{"compound": "amorphous InGaZnO4 (cooled at 270 K/ps)", "system": "O atom (bonded to 1 In, 1 Ga and 2 Zn at 1.87 to 2.19 Å), defect-free, quenched sample 3", "method": "LAK on r²SCAN geometries", "remark": "such values missed their lab check; a learned potential made the glass", "electric quadrupole coupling constant C_Q of the O-17 nucleus [MHz]": -1.96}